Computed values

[PBEsol+DMFT] Ni2CrSe4 (P-42m, no. 111): long-time d-shell moment in the paramagnet (maximum over sites) = 0.257 μ_B, maximum instantaneous local moment of a d shell = 1.978 μ_B, mass enhancement m*/m = 1.448
[PBEsol+DMFT] YPd2Bi (Pm-3m): long-time d-shell moment in the paramagnet (maximum over sites) = 0.013 μ_B, maximum instantaneous local moment of a d shell = 0.695 μ_B, mass enhancement m*/m = 1.008
[PBEsol+DMFT] wolframite-type NiMoO4 (P2/c), -3% biaxial strain in the (001) plane: long-time d-shell moment in the paramagnet (maximum over sites) = 1.809 μ_B, maximum instantaneous local moment of a d shell = 1.869 μ_B
[PBEsol+DMFT] FeCo2Ga (Fm-3m), at 6 GPa: long-time d-shell moment in the paramagnet (maximum over sites) = 2.563 μ_B, maximum instantaneous local moment of a d shell = 2.773 μ_B
[PBEsol+DMFT] Nd2MnIr2 (C2/m, no. 12): long-time d-shell moment in the paramagnet (maximum over sites) = 3.490 μ_B, maximum instantaneous local moment of a d shell = 3.663 μ_B
[PBEsol+DMFT] CrNi7 (Fm-3m, no. 225): long-time d-shell moment in the paramagnet (maximum over sites) = 2.850 μ_B, maximum instantaneous local moment of a d shell = 3.298 μ_B
[PBEsol+DMFT] Pt3PdCo4 (P4mm, no. 99): long-time d-shell moment in the paramagnet (maximum over sites) = 1.373 μ_B, maximum instantaneous local moment of a d shell = 1.818 μ_B, mass enhancement m*/m = 2.906
[PBEsol+DMFT] V3PtB4 (Pmmm), +3% biaxial strain in the (001) plane: long-time d-shell moment in the paramagnet (maximum over sites) = 0.326 μ_B, maximum instantaneous local moment of a d shell = 1.844 μ_B, mass enhancement m*/m = 1.286
[PBEsol+DMFT] Cs2MoBr5I (I4mm, no. 107), -0.75% isotropic strain within the (001) plane: long-time d-shell moment in the paramagnet (maximum over sites) = 1.916 μ_B, maximum instantaneous local moment of a d shell = 2.363 μ_B, mass enhancement m*/m = 3.155
[PBEsol+DMFT] IrNi2Cu2 (Imm2, no. 44): long-time d-shell moment in the paramagnet (maximum over sites) = 0.281 μ_B, maximum instantaneous local moment of a d shell = 1.045 μ_B, mass enhancement m*/m = 1.504
[PBEsol+DMFT] nickel diselenide (P-3m1, no. 164): long-time d-shell moment in the paramagnet (maximum over sites) = 0.061 μ_B, maximum instantaneous local moment of a d shell = 0.994 μ_B, mass enhancement m*/m = 1.111
[PBEsol+DMFT] Fe2Co3Mn4 (C2/m, no. 12): long-time d-shell moment in the paramagnet (maximum over sites) = 0.845 μ_B, maximum instantaneous local moment of a d shell = 2.219 μ_B, mass enhancement m*/m = 1.860